* AsSO (space group I4/mmm): SevenNet-0 (machine-learned potential) lowest q = 0 optical phonon frequency ν_opt (minus sign if imaginary) -219.7 1/cm
* MgRhCuZn (space group Pmmm): SevenNet-l3i5 (machine-learned potential) lowest q = 0 optical phonon frequency ν_opt (minus sign if imaginary) 116.3 1/cm
* Ti-Mo-Al compound Ti3MoAl2 (space group Cmmm): EAM (force field) lowest q = 0 optical phonon frequency ν_opt (minus sign if imaginary) 49.39 1/cm
* ordered BiOCl0.5Br0.5, freestanding sheet: DFT-LDA lowest q = 0 optical phonon frequency ν_opt (minus sign if imaginary) 75.39 1/cm